Formula; Symmetry; System; observed; Theory; Remark; Result
SrCa2Al6C6; Pnma; -; -; r2SCAN meta-GGA; -; magnetic moment per atom 0.0 μB/atom
TiNb2S6 (titanium niobium sulfide); P3m1, no. 156; -; -; RPBE; on (0001); "EDL capacitance calculated with the RPBE functional 10.9 μF/cm²; PZC (RPBE) 1.32 V"
intermetallic WMo3; Fm-3m, no. 225; Cu at infinite dilution; -; r2SCAN meta-GGA; -; "enthalpy of solution of Cu 1.15 eV; dissolution energy of copper at saturation 1.15 eV; relaxation volume of the Cu solute -3.4 Å^3; solution enthalpy difference (at saturation minus from the element) 0.00 eV"
ScTi5N4 (scandium titanium nitride); Fddd, no. 70; (011) face; -; DFT (PBEsol); -; workfunction 3.6 eV
KBaMnUO6; P4/nmm; (001) surface, on: anion; -; r2SCAN meta-GGA; -; energy of adsorption E_ad of H bound to an anion -0.49 eV
GeSi9; I-4, no. 82; -; -; HSE06+D3; -; "calculated minimum direct band gap 1.78 eV; calculated band gap including spin-orbit coupling 1.04 eV; density 2.73 g/cm^3; decomposition energy (negative if stable) 4 meV per atom"
Mg25Al2O28; R-3m; -; -; r2SCAN meta-GGA; -; "density 3.54 g/cm^3; decomposition energy (negative if stable) 51 meV per atom; cohesive energy 5.31 eV per atom"
LuAl23B48 (lutetium aluminum boride); P6/mmm, no. 191; -; -; r2SCAN meta-GGA; -; formation energy from the elements -0.1 eV per atom
NiZr7Te14 (nickel zirconium telluride); P-3, no. 147; -; -; r2SCAN meta-GGA; the magnetic order is undecided; magnetic moment per atom 0.0 μB/atom
K3Sr16Sm5SbAsS22; Cm; -; -; r2SCAN+rVV10; -; mean atomic volume 27 A^3/atom
Na2AuTaO4 (sodium gold tantalum oxide); C2/c, no. 15; -; -; the study of doping limits (r2SCAN, against HSE06's band edges); -; "p-type doping limit above the VBM -1.35 eV; n-type doping limit below the conduction band minimum 2.66 eV"
Ca4Ni4CrO3(PO4)(P2O7)3; P1; -; -; r2SCAN+U; -; "net magnetization 0.00 T; energy change from FM to the most stable non-FM ordering -24.8 meV per magnetic atom"
SiOS3; P31, no. 144; -; -; r2SCAN+rVV10; -; "density 1.97 g/cm^3; decomposition energy (negative if stable) 119 meV per atom; cohesive energy 4.40 eV per atom"
Zn3B2N4; R-3m; -; -; HSE06 hybrid DFT; -; mean atomic volume 13 A^3/atom
AlTaO4 (aluminum tantalum oxide); P-421m, no. 113; -; AlTaO4 (alumotantite, Pbcn): density 7.47 g/cm³; r2SCAN meta-GGA; -; "density 7.30 g/cm^3; decomposition energy (negative if stable) 37 meV per atom; cohesive energy 6.99 eV per atom"
NaCuCdGeS4; I-4, no. 82; -; -; the study of doping limits (r2SCAN, against HSE06's band edges); -; "p-type doping limit above the VBM 0.71 eV; n-type doping limit below the conduction band minimum 0.89 eV; minimum of the electron and hole doping limits 0.71 eV"
Ag5AlS4 (silver aluminum sulfide); I-4, no. 82; element: Ag, temperature: 600, vacancies: 0; -; PET-MAD corrected by r2SCAN, by classical dynamics; -; "log Ag tracer diffusivity (or upper bound) in the defect-free crystal at 600 K -7.04 log₁₀ of cm²/s; log10 partial ionic conductivity of silver at 600 K with no defects introduced (DFT-corrected force-field MD, value or upper bound) -1.98 S/cm"
Mn2GaO6 (manganese gallium oxide); Pnma, no. 62; -; -; r2SCAN meta-GGA; -; formation energy from the elements -1.8 eV per atom
(0001) intermetallic IrPt2 surface; P-3m1, no. 164; -; -; r2SCAN meta-GGA; -; surface energy σ 1.7 J/m2
MoTe6O6F30; P-1, no. 2; iodine atom occupying a tellurium lattice site; -; the study of a defect in HSE06 (with r2SCAN+rVV10's lattice and size correction); -; "HSE06 defect acceptor level above the VBM 2.85 eV; ionisation energy of the defect's deepest level with respect to the nearer band edge (HSE06) 1.62 eV; dopant donor level below the CBM (HSE06) 1.62 eV"
Sc5AsS6; P-1, no. 2; -; -; r2SCAN meta-GGA; -; formation energy from the elements -2.1 eV per atom
Rb2Ba3Cr3Re2O20; I-4, no. 82; -; -; r2SCAN meta-GGA; -; "density 4.63 g/cm^3; decomposition energy (negative if stable) 50 meV per atom; cohesive energy 5.32 eV per atom"
ScHfGe4 (scandium hafnium germanide); C2/m, no. 12; -; -; r2SCAN meta-GGA; -; mean atomic volume 18 A^3/atom
M-type LuTaO4; C2/c; -; -; r2SCAN meta-GGA; -; "G-modulus 79 GPa; E 207 GPa"
(0001) KHf2SbS6 surface; P-31m, no. 162; -; -; r2SCAN meta-GGA; -; surface energy σ 0.2 J/m2
CaLu2ZrTe6 (calcium lutetium zirconium telluride); C2/m, no. 12; -; -; HSE06 with spin-orbit coupling; -; calculated energy band gap 0.8 eV
CsLaNb2O7 (cesium lanthanum niobium oxide); Pmc21, no. 26; -; -; HSE06 hybrid DFT; -; magnetic moment per atom 0.0 μB/atom
HfO2 (hafnium oxide); Pbcn, no. 60; -; HfO2 (amorphous): band gap 5.7 eV (electron energy loss spectroscopy); HSE06 hybrid DFT; -; calculated energy band gap 6.4 eV
Mo17TcS36 (molybdenum technetium sulfide); Amm2, no. 38; -; -; r2SCAN+rVV10; -; bulk elastic modulus 57 GPa
CdZnTeSe; R3m; -; -; HSE06+D3; -; magnetic moment per atom 0.0 μB/atom
intermetallic FeCo2Rh9; P-3m1, no. 164; -; -; r2SCAN meta-GGA; -; magnetic moment per atom 1.0 μB/atom
In10Ga4Se21 (indium gallium selenide); P31c, no. 159; -; -; r2SCAN+rVV10; -; "density 5.38 g/cm^3; decomposition energy (negative if stable) 21 meV per atom"